Simulation summary

Calculations on an In atom (bonded to 6 O at 2.08 to 2.45 Å) in amorphous InGaZnO4 (defect-free, quenched sample 3) with HSE06 on r2SCAN geometries (remark: such values missed their lab check, which had only other elements; a learned potential made the glass) yield a ¹¹⁵In nuclear quadrupole coupling constant (C_Q) of 249 MHz.